DFT-PBE run on ordered Mg0.6Cd0.4O(010) slab (Immm, no. 71), thickness t = 8.9 Å finished: IP = 5.0 eV
DFT-PBEsol run on Ni2B (I4/mcm, no. 140), Ni-site Cu, 1-in-16 replacement finished: electronic density of states near the Fermi level (within about 0.4 eV) = 0.571 states/eV per atom
optB86b-vdW run on Cd2SSe (P3m1) finished: calculated E_gap = 0.6 eV
DFT-PBE run on PbSnSTe (R3m), neutral S vacancy, 28-atom cell finished: average outward movement of the atoms coordinating the defect site = -0.044 Å, max. displacement of host atoms = 0.102 Å